r²SCAN gives ordered MgSiP1.5As0.5 (No. 5) a lattice parameter along the a axis of 11.76 Å, a b lattice parameter of 5.754 Å and a c lattice constant of 5.791 Å. r²SCAN gives substitutional Ta on the vanadium site in NbVFe2 (No. 123) (1 in 8) (remark: doubtful) a lattice parameter along the a axis of 2.982 Å, a c lattice constant of 6.209 Å, a mean distance between the dopant and its 8 nearest neighbours of 2.588 Å and a volume change per atom of 0.972 %. GGA-PBEsol gives Sc3Hf3MnBi2 (P-62m) a lattice parameter along the a axis of 7.726 Å and a c lattice constant of 3.793 Å. r²SCAN gives ordered Zr0.5Ti0.5PtPd2 (No. 123) a lattice parameter along the a axis of 3.933 Å, a c lattice constant of 3.999 Å, a ρ of 12.81 g/cm^3, a nearest-neighbor distance averaged over all atoms of 2.758 Å, an average distance d_avg from Zr to the 12 nearest atoms of 2.812 Å and an average distance d_avg from Ti to the 12 nearest atoms of 2.782 Å. r²SCAN gives LaZnSbO (R-3m) a lattice parameter along the a axis of 4.271 Å and a c lattice constant of 33.59 Å. r²SCAN gives CoCuSn4 (P4/mmm) a lattice parameter along the a axis of 4.436 Å and a c lattice constant of 6.267 Å. r²SCAN gives substitutional W on the Cu site in CuCNS (No. 186) (1 in 8) a lattice parameter along the a axis of 3.772 Å, a c lattice constant of 11.01 Å, a mean dopant–nearest-neighbour distance of 1.980 Å and a volume change per atom of 0.038 %. r²SCAN gives TiNb2Al2 (No. 127) a lattice parameter along the a axis of 7.013 Å and a c lattice constant of 3.458 Å. r²SCAN predicts that ordered Sc0.375Ga0.375Al0.25N (No. 81) has a lattice parameter along the a axis of 4.615 Å and a c lattice constant of 9.177 Å. r²SCAN predicts that Fr3RbCu4 (No. 47) has a lattice parameter along the a axis of 4.310 Å, a b lattice parameter of 6.103 Å, a c lattice constant of 12.18 Å, a ρ of 5.229 g/cm^3, a nearest-neighbor distance averaged over all atoms of 3.683 Å and an average distance d_avg from Cu to the 8 nearest atoms of 3.733 Å. GGA-PBEsol gives HfMnIr2Co2Al2 (No. 115) a lattice parameter along the a axis of 4.199 Å and a c lattice constant of 6.104 Å. r²SCAN predicts that substitutional Cl on the Te site in TiTe (No. 62) (1 in 16) has a lattice parameter along the a axis of 6.826 Å, a b lattice parameter of 3.754 Å, a c lattice constant of 6.681 Å, a mean distance between the dopant and its 6 nearest neighbours of 2.824 Å and a volume change per atom of -0.752 %.